Simulation summary

BaCa3Rh (P63/mmc) / r²SCAN / μ_0M_s: 0.041 T / spin polarization P at the Fermi energy: 9 %
Br3 Cl1 Pa1 (Cmcm, No. 63) / r2SCAN+rVV10 / mean atomic volume: 34.1 Å³/atom
Al2 Co1 Pt1 (P4/mmm, No. 123) / r²SCAN / Co 3d projected DOS at the Fermi level (states/eV per Co atom): 0.27 / Pt 5d projected DOS at the Fermi level (states/eV per Pt atom): 0.29 / Al 3p projected DOS at the Fermi level (states/eV per Al atom): 0.16
Hf1 N5 Ti5 (C2/m, No. 12) / r²SCAN / mean Bader charge on hafnium atoms: 2.18 e / mean Bader charge on titanium atoms: 1.48 e / mean Bader charge on nitrogen atoms: -1.92 e
Al2 La3 Pd4 (C2/m, No. 12) / r²SCAN / interband part of Im ε(ω) at a photon energy of 0.5 eV: 92 / interband part of Im ε(ω) at a photon energy of 0.75 eV: 51 / interband part of Im ε(ω) at a photon energy of 1 eV: 35 / interband part of Im ε(ω) at a photon energy of 1.25 eV: 27 / interband part of Im ε(ω) at a photon energy of 1.5 eV: 22 / interband part of Im ε(ω) at a photon energy of 2 eV: 12
Pd2Ag2Ga7 (C2/m) / r²SCAN / colour parameter L*: 87 / color coordinate a*: 0.00 / b* coordinate in CIELAB colour space: 1 / colour coordinate C* (CIELAB): 1
cubic CoGe / r²SCAN / closest Co–Ge contact distance: 2.36 Å
Al1 Au2 La2 (C2/m, No. 12) / r²SCAN / electric field gradient V_zz at Al: 1.87 ×10²¹ V/m² / EFG asymmetry (Al): 0.05 / magnitude of the Al quadrupole coupling constant: 6.64 MHz / highest-frequency Al NQR line: 1.99 MHz
Mg3 O14 P2 Pb3 Te1 (P321, No. 150) / r²SCAN / mean Bader charge on lead atoms: 1.49 e / mean Bader charge on magnesium atoms: 1.76 e / mean Bader charge on phosphorus atoms: 3.86 e / mean Bader charge on tellurium atoms: 3.46 e / mean Bader charge on oxygen atoms: -1.50 e
Gd2 Mo2 O7 (I4_1/a, No. 88) / r2SCAN+U / Pugh's ductility index (B/G): 2.17 / longitudinal elastic wave velocity (v_l): 6.53 km/s / shear wave velocity: 3.49 km/s / average acoustic velocity: 3.90 km/s / Debye temperature: 497 K / minimum lattice thermal conductivity κ_min: 1.4 W/(m·K)
Pt1 Yb1 Zn1 (Pnma, No. 62) / r²SCAN / colour parameter L*: 80 / color coordinate a*: 1 / b* coordinate in CIELAB colour space: 6 / colour coordinate C* (CIELAB): 6
C40 TaGe2 / r²SCAN / magnitude of the Ge quadrupole coupling constant: 44.1 MHz / highest-frequency Ge NQR line: 7.09 MHz